First-principles data

Formula, Space group, Theory, Result
C₂H₈Br₂CdN₄S₂, Pnma, r2SCAN+rVV10, mean Bader basin volume (Cd) 18.9 Å³; mean Bader basin volume (C) 6.4 Å³; mean Bader basin volume (N) 15.8 Å³; mean Bader basin volume (H) 3.4 Å³; mean Bader basin volume (S) 27.5 Å³; mean Bader basin volume (Br) 37.0 Å³
Hg₂LiKF₈, P1̄, r2SCAN, field gradient Vzz (K) -2.14 ×10²¹ V/m²; field gradient's asymmetry (K) 0.67; quadrupole coupling size (K) 3.12 MHz; highest NQR line (K) 1.67 MHz; field gradient Vzz (Li) 0.065 ×10²¹ V/m²; field gradient's asymmetry (Li) 0.70
MgLi₂GeSe₄, Pmn2₁, r2SCAN, volume 24 Å³ per atom
Sn₃Eu, Pm3̄m, r2SCAN, "electrons per atom (filled shells, Eu 5d) 2.1; band centre from the Fermi level (filled shells, Eu 5d) -3.40 eV; electrons per atom (filled shells, Eu 4f) 6.8; band centre from the Fermi level (filled shells, Eu 4f) -0.62 eV; electrons per atom (filled shells, Sn 5s) 1.5; band centre from the Fermi level (filled shells, Sn 5s) -6.99 eV"